First-principles data

Formula; Symmetry; Theory; Result
Cd2SSe; Cccm; HSE06 hybrid DFT; "density 6.438 g/cm³; mean distance to the nearest neighbour 2.747 Å; lattice constant a 7.885 Å; lattice constant b 11.14 Å; lattice constant c 7.890 Å"
PbHg2Zn3Se6; Pmm2; HSE06 hybrid DFT; "density 6.421 g/cm³; mean distance to the nearest neighbour 2.572 Å; lattice constant a 4.206 Å; lattice constant b 4.213 Å; lattice constant c 18.66 Å; mean distance from the Pb site to its 4 nearest neighbours 2.930 Å"